ordered In0.2Al0.8Sb0.2As0.8 [Imm2, No. 44] by DFT (r2SCAN) => lattice parameter a 4.145 Å, lattice parameter b 4.145 Å, c lattice constant 29.30 Å, density 4.250 g/cc, mean nearest-neighbour distance 2.510 Å, min. As–1NN distance 2.474 Å
NbRh2Al3 [P4/mmm, No. 123] by hybrid DFT (HSE06) => incompressibility 191 GPa
B3 MgSe, +2.4% biaxial strain parallel to (001) by DFT (r2SCAN) => volume per atom 26.5 Å^3/atom
ordered In0.5Al0.5Sb [P-4m2, No. 115], -1.6% biaxial strain parallel to (001) by DFT (PBEsol) => volume per atom 31.4 Å^3/atom